[PBEsol] VW2Si6 (Immm): formation enthalpy = -0.47 eV atom⁻¹
[HSE06] monoclinic Al₄N₂AsP (Cc) (remark: doubtful: it includes the strain energy of another functional's geometry): formation enthalpy = -0.78 eV atom⁻¹